First-principles data

With r2SCAN meta-GGA, we obtain for Ba2TbOsO6 (Fm-3m, #225) a mean atomic volume of 15 Å3/atom.
With r2SCAN+U, we obtain for In2VF4 (I4/mmm) a mean Bader effective charge Q_B of In of 0.91 e, a mean Bader effective charge Q_B of V of 1.62 e and a mean Bader effective charge Q_B of F of -0.86 e.
Calculations on NdMgSn (I4/mmm, #139) with r2SCAN meta-GGA (remark: metallic, and in good metals electrons carry most of the heat) yield a K/G of 1.44, a longitudinal sound velocity v_L of 4.37 km/s, a v_t of 2.62 km/s, a Debye sound velocity v_D of 2.90 km/s, a Debye temperature (Θ_D) of 287 K and a κ_min of 0.59 W/m·K.
Calculations on Cs3Ca2NpSe6 (C2/m, #12) with r2SCAN+rVV10 yield a conduction-band effective mass along a of 1.4 m₀ and an electron effective mass along b of 15 m₀.